| crystal | system | functional | result |
|---|---|---|---|
| the fifth transition state in the aqueous oxidation of the Si-P bond of SiH2(OH)-PH2 (a cluster model of phosphorus-doped silicon) by peracetic acid | 3 further explicit waters, etchant at 1 mol/L, multistep oxidation; at this point: Si-P breaks and 2 H transfers | B3LYP-D4/C-PCM | Si-P distance (bond to the leaving group) 2.444 Å; magnitude of the imaginary frequency 594 cm-1 |
| first intermediate in the aqueous cleavage of the Si-P bond of SiH2(OH)-PH2 (a cluster model of phosphorus-doped silicon) by F⁻ | 3 further explicit waters, etchant at 1 mol/L, associative path; at this point: adduct | B3LYP-D4/C-PCM | Si-P distance (bond to the leaving group) 2.295 Å; Si-F distance (new bond) 1.844 Å; angle between the new bond and the bond to the leaving group 87 degrees |